DFT results

compound & symmetry & functional & result \\
\hline
Ca$_2$Pt$_2$InGe$_3$ (calcium platinum indium germanide) & Cm, monoclinic & DFT (r2SCAN) & Ca 3d partial density of states at the Fermi level per eV per Ca atom 0.27; Pt 5d partial density of states at the Fermi level per eV per Pt atom 0.24; In 5s partial density of states at the Fermi level per eV per In atom 0.11; In 5p partial density of states at the Fermi level per eV per In atom 0.27; Ge 4s partial density of states at the Fermi level per eV per Ge atom 0.077; Ge 4p partial density of states at the Fermi level per eV per Ge atom 0.34 \\
Zn-Al compound Zn$_8$Al & I4/mmm, tetragonal & DFT (r2SCAN) & Zn 3d partial density of states at the Fermi level per eV per Zn atom 0.009; Al 3p partial density of states at the Fermi level per eV per Al atom 0.33 \\
HfRhAs (hafnium rhodium arsenide) & Pnma, orthorhombic & DFT (r2SCAN) & Hf 5d partial density of states at the Fermi level per eV per Hf atom 0.074; Rh 4d partial density of states at the Fermi level per eV per Rh atom 0.078; As 4s partial density of states at the Fermi level per eV per As atom 0.001; As 4p partial density of states at the Fermi level per eV per As atom 0.021 \\
ScHfTe$_4$ (scandium hafnium telluride) & P2/m, monoclinic & r²SCAN+rVV10 & Sc 3d partial density of states at the Fermi level per eV per Sc atom 0.15; Hf 5d partial density of states at the Fermi level per eV per Hf atom 0.17; Te 5s partial density of states at the Fermi level per eV per Te atom 0.006; Te 5p partial density of states at the Fermi level per eV per Te atom 0.42 \\